Computed values

Compound  Space group  System  Method  Remark  Result
Si0.5Ge0.5(001)-(2×1) with H background coverage around the reaction site, fully strained to Si (−2.0%)  -  reaction SiHCl3(g) → SiHCl2* + Cl* (dissociative adsorption) at the two atoms of one dimer (bare Si and bare Si), surface supercell of 2.36 nm²  HSE06-D3(BJ)//r2SCAN+rVV10  not checked against measurements; one random arrangement of the alloy  binding energy before reaction (negative if bound) -0.60 eV; overall reaction energy, from the separated reactants to the product -2.64 eV
bare TiN(100) slab  -  reaction pyrrole → NC4H4* + H* (by N-H scission, with the H going to the surface's N), supercell area of 1.16 nm²  r2SCAN+rVV10  this method missed its lab check on barriers  activation barrier relative to the adsorbed state 0.57 eV; energy of the transition state with respect to the separated reactants -0.23 eV
Zr  P63/mmc  Ni at a substitutional site  PBEsol on r2SCAN geometries  not checked against measurements  solution energy of Ni relative to bulk Ni 0.49 eV
monoclinic HfO2  P21/c  F substituting for O, ground-state configuration in each charge state  DD-r2SCAN  not checked against measurements  lowest principal value of the force dipole tensor at defect charge q = +1, Fermi level at the top of the valence band (positive when it dilates the crystal) -3.5 eV; elastic dipole tensor, middle principal component, q = +1, E_F at VBM, positive if the defect expands the lattice 0.9 eV; largest elastic dipole eigenvalue at charge +1, Fermi energy at the valence-band maximum (positive if the lattice expands) 2.9 eV